{"compound": "ZrCl4 adsorbed on amorphous InGaZnO4 with 6.9 OH per nm²", "system": "coverage 0.86 per nm², intact", "method": "r²SCAN+rVV10", "remark": "one small patch, and a learned potential made the glass; the surface is metastable, as it has a lower form; a bond of the surface opens", "energy cost of deforming the surface to its adsorbed geometry [eV]": 2.44, "adsorbate preparation energy [eV]": 1.94, "adsorbate-surface interaction energy E_int at the adsorbed geometry [eV]": -7.32, "change in nonlocal dispersion energy on adsorption [eV]": -0.58, "ΔZPE of adsorption [eV]": 0.02, "maximum adsorbate vibrational wavenumber (harmonic approximation) [cm^-1]": 343}
{"compound": "BuNH2 adsorbed on hydroxylated monoclinic ZrO2(-111), with 4.5 bridging OH per nm²", "system": "coverage 0.75 per nm², intact", "method": "r²SCAN+rVV10", "remark": "a bond of the surface opens", "energy cost of deforming the surface to its adsorbed geometry [eV]": 0.38, "adsorbate preparation energy [eV]": 0.09, "adsorbate-surface interaction energy E_int at the adsorbed geometry [eV]": -2.03, "change in nonlocal dispersion energy on adsorption [eV]": -0.40}
{"compound": "Br2/H/Si0.5Ge0.5(100)-(2×1) with 1 ML H, i.e. one H per surface dimer atom", "system": "adsorbed without dissociation, 0.82/nm²", "method": "r²SCAN+rVV10", "remark": "one random arrangement of the alloy; at best metastable, as a reacted form is lower in r2SCAN+rVV10", "energy cost of deforming the surface to its adsorbed geometry [eV]": 0.05, "adsorbate preparation energy [eV]": 0.06, "adsorbate-surface interaction energy E_int at the adsorbed geometry [eV]": -0.53, "change in nonlocal dispersion energy on adsorption [eV]": -0.19, "ΔZPE of adsorption [eV]": 0.01, "maximum adsorbate vibrational wavenumber (harmonic approximation) [cm^-1]": 236}
{"compound": "benzene adsorbed on β-Si3N4(0001) with 6.0 NH2 and 6.0 NH per nm²", "system": "adsorbed without dissociation, 0.67/nm²", "method": "r²SCAN+rVV10", "energy cost of deforming the surface to its adsorbed geometry [eV]": 0.01, "adsorbate preparation energy [eV]": 0.00, "adsorbate-surface interaction energy E_int at the adsorbed geometry [eV]": -0.38, "change in nonlocal dispersion energy on adsorption [eV]": -0.25}
{"compound": "InCl3 adsorbed on α-cristobalite SiO2(101) with 2.4 OSiMe3 and 2.4 OH per nm²", "system": "coverage 0.61 per nm², intact", "method": "r²SCAN+rVV10", "remark": "distant slab atoms move, so it may depend on the cell's size; one of several forms of this termination", "energy cost of deforming the surface to its adsorbed geometry [eV]": 0.46, "adsorbate preparation energy [eV]": 0.18, "adsorbate-surface interaction energy E_int at the adsorbed geometry [eV]": -1.85, "change in nonlocal dispersion energy on adsorption [eV]": -0.57, "ΔZPE of adsorption [eV]": 0.03, "maximum adsorbate vibrational wavenumber (harmonic approximation) [cm^-1]": 375}
{"compound": "H2 on an initially clean TiO2(101) surface, anatase polymorph", "system": "adsorbed without dissociation, 0.86/nm²", "method": "r²SCAN+rVV10", "energy cost of deforming the surface to its adsorbed geometry [eV]": 0.01, "adsorbate preparation energy [eV]": 0.00, "adsorbate-surface interaction energy E_int at the adsorbed geometry [eV]": -0.17, "change in nonlocal dispersion energy on adsorption [eV]": -0.05, "ΔZPE of adsorption [eV]": 0.09, "maximum adsorbate vibrational wavenumber (harmonic approximation) [cm^-1]": 4319}
{"compound": "tBuNH2 adsorbed on fluorinated monoclinic HfO2(-111), with 18.3 F per nm²", "system": "adsorbed without dissociation, 0.76/nm²", "method": "r²SCAN+rVV10", "remark": "the surface is metastable, as it has a lower form; a bond of the surface opens", "energy cost of deforming the surface to its adsorbed geometry [eV]": 1.00, "adsorbate preparation energy [eV]": 0.11, "adsorbate-surface interaction energy E_int at the adsorbed geometry [eV]": -2.65, "change in nonlocal dispersion energy on adsorption [eV]": -0.46}
{"compound": "(2,4-dimethylpentadienyl)(ethylcyclopentadienyl)ruthenium adsorbed on hydroxylated α-Al2O3(0001), with 15.3 bridging OH per nm²", "system": "adsorbed without dissociation, 0.73/nm²", "method": "r²SCAN+rVV10", "energy cost of deforming the surface to its adsorbed geometry [eV]": 0.04, "adsorbate preparation energy [eV]": 0.06, "adsorbate-surface interaction energy E_int at the adsorbed geometry [eV]": -1.15, "change in nonlocal dispersion energy on adsorption [eV]": -0.64}
{"compound": "TiCl4 adsorbed on AlN(0001), with OH on three in four of the top Al atoms and H2O on the rest", "system": "coverage 1.00 per nm², intact", "method": "r²SCAN+rVV10", "remark": "the slab has an unscreened polarization field; the surface is metastable, as it has a lower form; a bond of the surface opens", "energy cost of deforming the surface to its adsorbed geometry [eV]": 0.64, "adsorbate preparation energy [eV]": 0.87, "adsorbate-surface interaction energy E_int at the adsorbed geometry [eV]": -2.01, "change in nonlocal dispersion energy on adsorption [eV]": -0.41, "ΔZPE of adsorption [eV]": 0.03, "maximum adsorbate vibrational wavenumber (harmonic approximation) [cm^-1]": 466}
{"compound": "tricarbonyl(1,3-cyclohexadiene)ruthenium adsorbed on TiN(111), with a full layer of O in the places of the next N", "system": "adsorbed without dissociation, 1.08/nm²", "method": "r²SCAN+rVV10", "remark": "an idealized termination", "energy cost of deforming the surface to its adsorbed geometry [eV]": 0.01, "adsorbate preparation energy [eV]": 0.01, "adsorbate-surface interaction energy E_int at the adsorbed geometry [eV]": -0.62, "change in nonlocal dispersion energy on adsorption [eV]": -0.50}
{"compound": "EtI adsorbed on Ru(0001), with a quarter layer of O in hcp hollows (2×2)", "system": "adsorbed without dissociation, 0.99/nm²", "method": "r²SCAN+rVV10", "energy cost of deforming the surface to its adsorbed geometry [eV]": 0.04, "adsorbate preparation energy [eV]": 0.01, "adsorbate-surface interaction energy E_int at the adsorbed geometry [eV]": -1.47, "change in nonlocal dispersion energy on adsorption [eV]": -0.48}
{"compound": "AlMe2Cl adsorbate on Si(100)-(2×1) with every dimer atom carrying one H", "system": "adsorbed without dissociation, 0.85/nm²", "method": "r²SCAN+rVV10", "energy cost of deforming the surface to its adsorbed geometry [eV]": 0.06, "adsorbate preparation energy [eV]": 0.09, "adsorbate-surface interaction energy E_int at the adsorbed geometry [eV]": -0.73, "change in nonlocal dispersion energy on adsorption [eV]": -0.30}